InAl3N4 in Cm, Al vacancy, site 2a at 0.75 0 0.09 | r²SCAN with HSE06 band edges (remark: further charges may be stable) | number of unpaired electrons (q = +3): 0.00 | number of unpaired electrons (q = +2): 1 | number of unpaired electrons (q = 0): 3 | number of unpaired electrons (q = -1): 2 | number of unpaired electrons (q = -2): 1 | number of unpaired electrons (q = -3): 0.00